PtPdSi2 in Pmn21, (100) surface, 7.1 Å film by PBE (remark: doubtful: it includes the strain energy of another functional's geometry) -> surface energy 1.41 J/m2
Nb-W compound NbW in Cmme, No. 67, (110) face, 9.2 Å slab by r2SCAN (remark: doubtful: it includes the strain energy of another functional's geometry) -> surface energy 3.10 J/m2
β-trisilicon tetranitride, (0001) face, 7.3 Å slab by PET-MAD-S 1.6+D3(BJ) (machine-learned potential) -> surface energy 3.24 J/m2; vs experiment: Si3N4 (phase not stated): mean surface energy 1.8 J/m² (powder, clean, not oxidised)
Ga4AlAs4Sb in Cm, (010) surface, 6.1 Å film by PBE (remark: doubtful: it includes the strain energy of another functional's geometry) -> surface energy 0.61 J/m2
wurtzite indium monoantimonide, (11-20) face, 9.2 Å slab by PET-OMAD-S (machine-learned potential) -> surface energy 0.38 J/m2
clinocervantite (antimony dioxide), (001) face, 11.7 Å slab by r2SCAN -> surface energy 1.79 J/m2
dimagnesium plumbide in P-3m1, No. 164, (10-10) face, 8.8 Å slab by r2SCAN -> surface energy 0.57 J/m2
ordered NiGe0.5Si0.5 in Pmc2_1, No. 26, (010) face, 5.7 Å slab by PET-OMat-S (machine-learned potential) -> surface energy 1.79 J/m2
ordered Sc0.5Ga0.5N in Pmn2_1, No. 31, (100) face, 10.0 Å slab by PET-OMAD-S+D3(BJ) (machine-learned potential) -> surface energy 1.86 J/m2
Au-Cu-Sn compound AuCuSn2 in P-6m2, No. 187, (11-20) face, 10.6 Å slab by r2SCAN (remark: doubtful: it includes the strain energy of another functional's geometry) -> surface energy 0.77 J/m2
baddeleyite-type NbNO in P2_1/c, No. 14, (010) face, 10.0 Å slab by r2SCAN (remark: doubtful: it includes the strain energy of another functional's geometry) -> surface energy 3.03 J/m2
VMoPt4 in C2/m, (100) surface, 16.8 Å film by LDA (remark: doubtful: it includes the strain energy of another functional's geometry) -> surface energy 3.16 J/m2
gallium aluminum arsenide GaAl2As3 in P3m1, No. 156, (11-20) face, 10.1 Å slab by PBE (remark: doubtful: it includes the strain energy of another functional's geometry) -> surface energy 0.71 J/m2
Ba1 Cd1 F1 Sb1 in P4/nmm, No. 129, (100) face, 4.6 Å slab by rev-vdW-DF2 (remark: doubtful: it includes the strain energy of another functional's geometry) -> surface energy 0.58 J/m2
barium gallium arsenide BaGa2As2 in P2_1/c, No. 14, (010) face, 4.9 Å slab by BLYP+D3 (remark: doubtful: it includes the strain energy of another functional's geometry) -> surface energy 0.87 J/m2
MgSb2 in P21/m, (010) surface, 8.1 Å film by PET-OMat-S (machine-learned potential) -> surface energy 0.24 J/m2
MnP-type palladium monogermanide in Pnma, No. 62, (001) face, 6.2 Å slab by r²SCAN+D3(BJ)-ATM -> surface energy 1.51 J/m2
Li1 N3 Na2 O6 in Imm2, No. 44, (010) face, 10.3 Å slab by SevenNet-l3i5 (machine-learned potential) -> surface energy 0.19 J/m2
ordered InP0.8Sb0.2 in R3m, No. 160, (11-20) face, 6.4 Å slab by PBEsol -> surface energy 0.61 J/m2
hexagonal close-packed elemental lithium, (0001) face, 15.0 Å slab by PBEsol -> surface energy 0.52 J/m2
anatase (titanium(IV) oxide), (110) face, 4.0 Å slab by MACE-MPA-0 (machine-learned potential) -> surface energy 1.31 J/m2; vs experiment: TiO2 (anatase, I41/amd): mean surface energy 0.74 J/m² (anhydrous surface)
molybdenum diphosphide in C2/m, No. 12, (100) face, 11.2 Å slab by LDA (remark: doubtful: it includes the strain energy of another functional's geometry) -> surface energy 1.91 J/m2
AgCuAl in Imm2, (100) surface, 9.1 Å film by r²SCAN+rVV10 (remark: doubtful: it includes the strain energy of another functional's geometry) -> surface energy 1.70 J/m2
Ge2 Si2 Ta1 Ti1 in C2, No. 5, (100) face, 6.4 Å slab by PET-MAD-S 1.6 (machine-learned potential) -> surface energy 1.83 J/m2
Zr2Ni in I4/mcm, (101) surface, 10.0 Å film by r2SCAN (remark: doubtful: it includes the strain energy of another functional's geometry) -> surface energy 1.85 J/m2
Co1 Ge1 Ni1 Si1 in P2_1, No. 4, (100) face, 13.5 Å slab by PBEsol -> surface energy 1.40 J/m2
ordered Ga0.2Al0.8Sb in Imm2, No. 44, (100) face, 6.5 Å slab by SevenNet-l3i5 (machine-learned potential) -> surface energy 0.45 J/m2
CuPt-ordered GaP0.5As0.5 in R3m, No. 160, (11-20) face, 6.0 Å slab by r2SCAN -> surface energy 0.84 J/m2
RbGdS2 in R-3m, (11-20) surface, 8.1 Å film by PET-OMat-S+D3(BJ) (machine-learned potential) -> surface energy 0.77 J/m2
In2Al2N3P in Cm, (010) surface, 7.0 Å film by RPBE+D3 (remark: doubtful: it includes the strain energy of another functional's geometry) -> surface energy 1.18 J/m2
zirconium titanium niobium nitride Zr2TiNbN4 in C2/m, No. 12, (010) face, 6.3 Å slab by PBEsol (remark: doubtful: it includes the strain energy of another functional's geometry) -> surface energy 2.91 J/m2
ordered Hg0.8Zn0.2Te in R3m, No. 160, (11-20) face, 9.1 Å slab by PBEsol -> surface energy 0.17 J/m2